Calculated properties

| compound | space group | functional | formation energy [eV/atom] |
|---|---|---|---|
| tungsten dinitride | P6̄m2 | r²SCAN+rVV10 | -0.4 |